Simulation summary

Within rev-vdW-DF2, the band of the O-H stretch of OH bonded to Hf (the highest in wavenumber of 3 such; one mode per cell) at the reacting site before the step Hf-O-H* + GaMe3 → Hf-O-GaMe2* + CH4 (earlier: HfCl4 binds at O-H and loses Cl as HCl, then H2O replaces the grafted group's Cl with OH, releasing HCl (three times)) on α-cristobalite SiO2(101) with 4.9 single silanols per nm² (1.6 nm² cell) (remark: such values missed their lab check in r2SCAN+rVV10) is found to have a harmonic vibrational frequency of 3804 1/cm.